Simulation summary

1. Zn₄SiGe₃O₁₂ [P-1]: Hartree-Fock (remark: doubtful: it includes the strain energy of another functional's geometry) mixing energy relative to ZnGeO₃ and ZnSiO₃ in the Pnma structure 4.962 meV per atom